Li4Sn [R-3m] by r2SCAN meta-GGA => atomic volume 18.0 Å3/atom
MoP<sub>2</sub> (molybdenum diphosphide) [No. 36] by isotropic Eliashberg theory in r2SCAN => superconducting critical temperature T<sub>c</sub> from the isotropic Eliashberg equations 0.0 K
(11-1) Ti<sub>3</sub>SnO<sub>8</sub> surface [No. 3] by r2SCAN meta-GGA => surface formation energy 1.18 J m-2
rock-salt BaO [Fm-3m] by Boltzmann equation in the hybrid HSE06 => mean relative phonon linewidth at 300 K (BTE, HSE06) 11.12 %
CaLa<sub>2</sub>In<sub>3</sub> [No. 164] by r2SCAN meta-GGA => theoretical density 6.07 g/cm3, energy relative to the most stable decomposition products 10 meV/atom, crystal binding energy relative to isolated atoms 3.48 eV per atom, total density of states (TDOS) at E<sub>F</sub> 0.57 per eV per atom
NaGaTeO<sub>5</sub> [No. 15] by r2SCANh => theoretical band-gap energy 3.61 eV
BeAl<sub>2</sub>SiN<sub>4</sub> [No. 7] by r2SCAN+rVV10 => shear modulus 151 GPa, Young's modulus E 370 GPa
tetragonal spinel manganese orthotitanate by r2SCAN meta-GGA => shear modulus 53 GPa, Young's modulus E 143 GPa
Ho<sub>3</sub>ScO<sub>6</sub> [No. 148] by r2SCAN meta-GGA => highest Γ-point phonon frequency without LO–TO splitting 646 cm^-1, dS/dΩ of the strongest Raman line within 120–400 cm⁻¹ 52.9 10⁻⁹ per cm and steradian, area of the most intense Raman band in the 120–400 cm⁻¹ range as a percentage of the full-spectrum area 20 %, differential Raman cross-section per unit volume summed over all non-LO lines between 120 and 400 cm⁻¹ 187.3 10⁻⁹ per cm and steradian
(0001) Ho<sub>2</sub>CF<sub>2</sub> surface [No. 164] by r2SCAN+rVV10 => surface formation energy 0.57 J m-2
Cu<sub>2</sub>TiO<sub>3</sub> [No. 36] by r2SCAN meta-GGA => heat of formation -1.77 eV per atom
antifluorite potassium oxide by r2SCAN+rVV10 => bulk modulus B 34 GPa
PaAs<sub>2</sub> [No. 129] by r2SCAN with the coupling to phonons => r2SCAN Sommerfeld coefficient 5.21 mJ/(mol K²)
Ca3Mg4Sn4 [Immm] by Meep, on r2SCAN+rVV10 => wire grid polarizer contrast ratio at 193 nm 7.7 dB, transmission of the wire grid at 193 nm 26 %
GdAlO3 perovskite [Pnma] by r2SCAN meta-GGA => energy separation from the first inflection point to the first maximum 3.0 eV
AgMg<sub>2</sub>InTe<sub>4</sub> [No. 121] by r2SCAN+rVV10 => magnetization M 0.00 μB/atom